## YBa2AsO6 (Fm-3m, #225)
LDA results
remark: doubtful: it includes the strain energy of another functional's geometry
ΔHf: -2.96 eV/atom